{"compound": "monoclinic ZrLi2KCsSe4", "space_group": "P2, no. 3", "method": "r2SCAN+D3(BJ)-ATM", "remark": "doubtful: it includes the strain energy of another functional's geometry", "ΔE_mix vs. C222 Cs2Li2ZrSe4 and C222 K2Li2ZrSe4 [meV/atom]": 5.541}